We ran PBEsol on LuCu4 (I4/m) and found that its density of electronic states g(E) within roughly 0.2 eV on either side of the Fermi level is 0.317 states/eV per atom, its Hill-averaged shear modulus GH is 32.53 GPa, its Young's modulus (Voigt–Reuss–Hill average) is 89.34 GPa, its C11 is 172.8 GPa, its C12 is 91.14 GPa and its C13 is 107.1 GPa. When HfTaNb2S8 (C2/m) is calculated with vdW-DF-C09, the density of electronic states g(E) within roughly 0.4 eV on either side of the Fermi level is 0.379 states/eV per atom. When InB3P4 (Cm) is calculated with rSCAN (remark: doubtful: it includes the strain energy of another functional's geometry), the formation energy from the elements is 0.0 eV atom⁻¹. When BaIrSiO6 (P312) (+2.25% shear strain between [0001] and [11-20]) is calculated with v2-sregTM, the magnetization M is 0.3 μB/atom. We ran rSCAN on Cs2AgRhCl6 (Fm-3m) and found that its median energy of optical excitations is 4.837 eV. We ran HSE06 on Cs2PbTe2 (Ibam) and found that its formation energy from the elements is -0.9 eV atom⁻¹. When LaNiRhSn2 (P4/nmm) is calculated with r2SCAN, the theoretical band gap Eg is 0.0 eV. When Ag4Ru5 (I4/mmm) is calculated with PBEsol, the formation energy from the elements is 0.2 eV atom⁻¹. We ran PET-MAD-S 1.6 (machine-learned potential) on Ir6LiAl5 (Cmmm) and found that its formation energy from the elements is -0.9 eV atom⁻¹. When In4Al2P5As (P3m1) is calculated with vdW-DF-C09, the theoretical lowest direct bandgap is 0.902 eV. When Cr3Al2B2 (Cmmm) is calculated with PET-OMat-S (machine-learned potential) (remark: not the ground state), the formation energy from the elements is -0.3 eV atom⁻¹. When Na3BiAs6Se12 (P-3) is calculated with PBEsol, the formation energy from the elements is -0.3 eV atom⁻¹.